DFT (PBE) predicts that zinc-blende HfC (110) (t_film = 3.6 Å) has an EA of 3.16 eV.